Within HSE06, C on S's site in free-standing monolayer 2H-WS2 is found to have a q at E$_F$ = E$_{VBM}$ + E$_g$/2 of 0.00 e, a most positive stable charge state of 0.00 e and a lower limit of the stable charge-state range of -1 e.
B on N's site beside a vacancy of N in free-standing monolayer h-BN was studied in dielectric-dependent range-separated hybrid r²SCAN, where its q at E$_F$ = E$_{VBM}$ + E$_g$/2 equals 0.00 e, its most positive stable charge state equals 1 e and its lower limit of the stable charge-state range equals -1 e.
oxygen-for-sulfur substitution paired with a neighbouring sulfur vacancy within the same sulfur sublayer of free-standing 1L 2H-MoS$_2$ was studied in HSE06, where its q at E$_F$ = E$_{VBM}$ + E$_g$/2 equals 0.00 e, its most positive stable charge state equals 0.00 e and its lower limit of the stable charge-state range equals -1 e.